Task: estimate the PET-MAD-S 1.6 (machine-learned potential) result for Cu1 Ir8 in #139.
Answer: volume 14.0 Å³/atom

Task: estimate the r2SCAN result for Ga4 Ge2 Sc3 in #189.
Answer: volume 17.8 Å³/atom

Task: estimate the PBEsol result for Al2 As2 Ga1 P1 in #71.
Answer: volume 17.6 Å³/atom

Q: What does PBEsol give for Co1 Hf8 Rh1 Ru2 in #139?
A: The volume is 17.9 Å³/atom.

Task: estimate the r2SCAN result for As1 Sc1 Te1 in #62.
Answer: volume 22.6 Å³/atom

Q: What does vdW-DF2 give for Be1 Te2 Zn1 in #31?
A: The volume is 27.9 Å³/atom.

Q: What does PBEsol give for Cu1 V5 in #65?
A: The volume is 12.7 Å³/atom.

Task: estimate the PBEsol result for In1 Pb3 Ru2 in #69.
Answer: volume 22.9 Å³/atom

Task: estimate the PBEsol result for Cr7 Fe1 V1 in #42.
Answer: volume 11.2 Å³/atom

Q: What does HISS give for Au6 Co1 Mn1 Pd1 in #8?
A: The volume is 16.6 Å³/atom.

Task: estimate the HSE06 result for At3 Cs1 K2 in #164.
Answer: volume 53.7 Å³/atom

Q: What does PBEsol give for GaSbO4 (gallium antimonate) in #30?
A: The volume is 10.7 Å³/atom.